First-principles data

According to TASK on r2SCAN geometries, β-Ga$_2$O$_3$ (space group C2/m) doped with 3.2×10²¹ cm⁻³ Si (8.33% substitution on the Ga sublattice) (r2SCAN cell dimensions of the dopant-free crystal, periodic neutral dopants on 4-coordinate sites with O ligands, spin-orbit effects excluded) (remark: the same calculation in HSE06 missed its lab check) has a calculated change in the band gap (undoped host with as many electrons in jellium) of -0.112 eV, a rise of the absorption edge (undoped host with as many electrons in jellium) of 1.733 eV, an optical effective mass (undoped host with as many electrons in jellium) of 0.593 m_e and a unscreened plasma energy (undoped host with as many electrons in jellium) of 2.72 eV.
At the r2SCAN+rVV10 level, a short-circuited TaN(111)/Al$_{0.75}$Sc$_{0.25}$N(0001)/TaN(111) capacitor with a wurtzite film and Ta-terminated electrodes (film thickness 8 cation planes, less abundant cation ordered in zigzag chains, rock-salt-structured TaN strained in-plane to match the film, atomically sharp interfaces, single-domain state) (remark: not checked against measurements; an electrode reconstructed) shows an out-of-plane electric field in the film (negative if it opposes the polarization) of 1.4 MV/cm.
At the GGA-PBEsol level, polar orthorhombic (Pca21) ZrO$_2$ with Mn on 9.38% of the cation sites and compensating vacancies on 4.69% of the O sites (stress-free, single Zr$_{29}$Mn$_3$O$_{61}$ special quasirandom structure, collective polarization reversal through the nonpolar tetragonal intermediate) (remark: the same calculation in r2SCAN+rVV10 missed its lab check; a more distorted form of the stress-free polar phase is lower; probably an upper bound; an electronic state is unsure; the tetragonal structure is no minimum here, so the path may pass by others; real films switch at far lower fields) shows an intrinsic coercive field from the path's steepest slope (forward) of 4.9 MV/cm and an intrinsic coercive field from the path's steepest slope (backward) of 3.4 MV/cm.
At the LC-ωPBE-D3(BJ)/SMD//B3LYP-D4 level, Si-C bond breaking in the Si(CH$_2$SiH$_3$)(OH)$_2$-CH$_2$SiH$_3$ model cluster for SiC or SiCO (etch species: HF$_2$⁻, solvent: water) (microsolvated by 3 extra waters, 1 mol/L etchant, associative route) (remark: this method missed its lab check; the change with temperature is unreliable) shows a log10 of the Eyring rate per bond in s⁻¹ (80 °C, 1 mol/L of etchant) of -13.6.
According to GGA-PBEsol, polar orthorhombic (Pca21) Hf$_{0.5}$Zr$_{0.5}$O$_2$ with Ca on 6.25% of the cation sites and Nb on 12.5% of the cation sites (zero stress, single Hf$_{13}$Zr$_{13}$Nb$_4$Ca$_2$O$_{64}$ SQS, homogeneous polarization switching via Pbcm, O ions crossing the cation planes) (remark: the same calculation in r2SCAN+rVV10 missed its lab check; real films switch at far lower fields) has an intrinsic coercive field from the path's steepest slope (forward) of 17.1 MV/cm and an intrinsic coercive field from the path's steepest slope (backward) of 20.9 MV/cm.
At the r2SCAN on r2SCAN+rVV10 geometries level, a surface Ti atom (bonded to 5 N, and to O of the adsorbate; 0.1 Å above the adsorbate-free surface's top heavy atom; one of 2 alike) beside intact adsorbed O2 on clean TiN(100) surface (coverage 0.86 × 10¹⁴ cm⁻²) shows a Bader charge of Ti (ground state) of 1.97 e and a Bader charge of Ti (with the core hole, counting its charge) of 1.60 e.
According to transition-state theory on optB88-vdW//r2SCAN+rVV10, bis(cyclopentadienyl)dihydridomolybdenum adsorbed on bare (110) face of molybdenum (surface cell area 1.12 nm², p = 10 Pa) (remark: not checked against measurements; the adsorbed molecule has a nearly broken bond) has a log10 of the equilibrium fractional coverage by the intact molecule, ignoring reactions (250 °C) of 0.0.
At the RPBE//r2SCAN+rVV10 level, the reaction N-SiH2(NEt2)* + NH2 → N-SiH(NEt2)* + NH3 (hydrogen abstraction by a radical; following N-H* + SiH2(NEt2)2 → N-SiH2(NEt2)* + HNEt2; the grafted Si is bonded to one NH of the surface) on NH$_2$/NH-terminated β-Si$_3$N$_4$(0001) (6.0 and 6.0 nm⁻², respectively) (lateral cell size 1.50 nm²) (remark: not checked against measurements) shows a reaction energy (from the separated reactants to the separated products) of -0.98 eV, a reaction energy (from the separated reactants to the adsorbed products, before desorption) of -1.06 eV and a desorption energy of the gaseous product of 0.09 eV.